Calculated properties

Ga4TeS3 (space group P3m1) (-2.25% biaxial strain in the (0001) plane) was studied in PBEsol+D3(BJ), where its volume equals 21.7 Å³ per atom.
Within PET-OMat-S (machine-learned potential), Mg2ZnO3 (space group Immm, #71) (at 8 GPa) is found to have a mean lattice thermal conductivity at 300 K of 19.95 W/(m K) and a mean lattice thermal conductivity at 300 K with a single isotope of each element of 20.54 W/(m K).
CdZn3Si2O8 (space group R-3m, #166) was studied in AM05 (remark: doubtful: it includes the strain energy of another functional's geometry), where its formation energy equals -1.84 eV per atom.
KLiO (space group F-43m, #216) was studied in HISS (remark: doubtful), where its hole mass (harmonic mean over directions) equals 3.972 m_e.